* ordered Sc₀.₅Al₀.₅N [I4₁/amd], (001) surface, 8.4 Å film: LAK ionisation energy 3.99 eV
* rock-salt CsCl, (001) surface, 14.2 Å film: HSE ionisation energy 6.72 eV [expt.: CsCl (Pm-3m): ionisation energy = 7.71 eV (photoelectric threshold)]
* Al1 Ga1 In1 P3 [P3m1], (11-20) surface, 7.9 Å film: GGA-PBEsol ionisation energy 5.48 eV
* HfSSe [P2/m], sheet, 2 layers: PBE0@PBE ionisation energy 6.55 eV
* H1 Si1 [P-3m1], free-standing 2D crystal, 3 layers: r²SCAN ionisation energy 5.27 eV
* Ge4 Si1 Sn1 [P3m1], (11-20) surface, 4.1 Å film, hydrogen-capped: r²SCAN+D3(BJ)-ATM ionisation energy 5.05 eV
* Hf1 S8 Sn3, free-standing 2D crystal: r²SCAN+rVV10 ionisation energy 6.97 eV
* ZnSnN2 [Pca21], (100) surface, 5.9 Å film: PBE+D3(BJ) ionisation energy 5.14 eV
* ordered GaTe₀.₅Se₀.₅ [P-3m1], free-standing 2D crystal, 1 layer: r²SCAN+D4 (remark: doubtful) ionisation energy 5.70 eV
* CdCl2, sheet, under +0.8% of biaxial strain in its plane: GGA-PBEsol ionisation energy 7.95 eV
* Ge1 Sb2 Se2 Te2, neutral missing Ge atom (VGe) in a sheet, 28-atom cell: LDA (remark: doubtful) ionisation energy 5.63 eV
* BiP [R3m], (11-20) surface, 12.2 Å film: HSE ionisation energy 4.80 eV